DFT results

r2SCAN predicts that alpha-Fe (110) (11.8 Å film) has a density of electronic states g(E) within roughly 0.2 eV on either side of the Fermi level of 0.926 states/eV per atom, a spin polarisation of the electronic states near the Fermi level of -71.28 %, a largest atomic spin magnetic moment of 2.951 μ_B and an atomic orbital magnetic moment (most magnetic element) of 0.039 μ_B.

PBEsol+U predicts that Sr2FeNbO6 [P21/c] (remark: not the ground state) has a largest atomic spin magnetic moment of 4.107 μ_B.

r2SCAN+D3(BJ) gives the (100) surface of Na2LiPSe4 [I-4] (14.2 Å film) an electron affinity of 3.91 eV.

HSE06 gives the (10-10) surface of SrMgAl4 [P6/mmm] (4.0 Å film) (remark: doubtful: it includes the strain energy of another functional's geometry) a surface energy per unit area of 0.98 J/m2.